* tetragonal SiGe in I$\bar{4}$m2, #119: WC DOS within ~0.2 eV of E$_{F}$ 0.370 states/eV per atom, Fermi velocity averaged over the Fermi surface 13.18 10⁵ m/s